Computed values

With r2SCAN, we obtain for RuMnBaH₆ [Cc] a ΔHf of -0.40 eV atom⁻¹.